{"compound": "BiSb3Se2Te4", "space_group": "R3m", "method": "DFT-LDA", "formation energy [eV/atom]": -0.16}
{"compound": "YBiTe3", "space_group": "R3m", "method": "SevenNet-0+D3(BJ) (machine-learned potential)", "formation energy [eV/atom]": -0.82}
{"compound": "TaWMo2Ge4Si4", "space_group": "Imm2", "method": "DFT (PBE)", "formation energy [eV/atom]": -0.22}
{"compound": "BaPbSr2Sn4O12", "space_group": "P4/mmm", "method": "DFT-LDA", "remark": "doubtful: it includes the strain energy of another functional's geometry", "formation energy [eV/atom]": -2.34}
{"compound": "TiSnS2Se2", "space_group": "Pm", "method": "optB88-vdW", "remark": "doubtful: it includes the strain energy of another functional's geometry", "formation energy [eV/atom]": -0.83}
{"compound": "Ti2HgSn", "space_group": "Pmmm", "method": "DFT-LDA", "formation energy [eV/atom]": -0.27}
{"compound": "Ge3STe2", "space_group": "Cm", "method": "AM05", "remark": "doubtful: it includes the strain energy of another functional's geometry", "formation energy [eV/atom]": -0.11}
{"compound": "Mo2CuNiAl8", "space_group": "P4/mmm", "method": "DFT (r2SCAN)", "formation energy [eV/atom]": -0.27}